Simulation summary

Pb3SeTe2 (P4/nmm)
functional: GGA-PBEsol
volume: 32 Å³ per atom

CaCdO4SnZn (Pm)
functional: DFT-LDA
volume: 16 Å³ per atom

Pt2Ta5W (P-4m2)
functional: r²SCAN
volume: 17 Å³ per atom

ordered Ta0.5Nb0.5Au2 (Cmmm)
functional: GGA-PBEsol
volume: 17 Å³ per atom

orthorhombic barium germanate
functional: SevenNet-l3i5 (machine-learned potential)
volume: 18 Å³ per atom

As2AuBa2Cu (C2/m)
functional: GGA-PBEsol
volume: 26 Å³ per atom

As2CrMo (Pmc21)
functional: SevenNet-0 (machine-learned potential)
volume: 16 Å³ per atom

Ge2LaNdNi4Sb2 (Imma)
functional: SevenNet-l3i5 (machine-learned potential)
volume: 19 Å³ per atom